{"formula": "(101)-oriented α-cristobalite SiO2 with a single-silanol surface concentration of 4.9 × 10¹⁴ cm⁻²", "case": "O atom (in C10H10O3Y; bonded to O and C; one of 2 alike) of the adsorbed product of the step O-Y(C5H5)2* + O3 → O-Y(C5H5)(C5H5O3)* (earlier: YCp3 binds at O-H and loses Cp as CpH), coverage 0.61 per nm²", "xc": "HSE06 ΔSCF on r²SCAN+rVV10 geometries", "remark": "its lab check passed, but had no case like this; the product may have lower forms; less sure, as electrons probably drifted into a level that the hole pulls down", "binding energy Eb of the oxygen 1s level with respect to the vacuum level of the surface without adsorbates (calibrated to one measured line) [eV]": 538.94, "O 1s core-level shift with respect to the substrate line [eV]": 0.99}
{"formula": "hydroxylated monoclinic HfO2(001) surface (7.6 bridging OH/nm²)", "case": "O atom (in C9H21O3Ti; bonded to C and Ti; one of 2 alike) of the adsorbed product of the step O-H* + Ti(OiPr)4 → O-Ti(OiPr)3* + iPrOH, coverage 0.95 per nm²", "xc": "r²SCAN ΔSCF on r²SCAN+rVV10 geometries", "remark": "its lab check passed, but had no case like this; the product may have lower forms", "binding energy Eb of the oxygen 1s level with respect to the vacuum level of the surface without adsorbates (calibrated to one measured line) [eV]": 535.89, "O 1s core-level shift with respect to the substrate line [eV]": 0.59, "initial-state contribution to the substrate-referenced oxygen 1s binding-energy shift [eV]": 0.27, "O 1s core-level shift from the substrate line (final-state part only) [eV]": 0.32}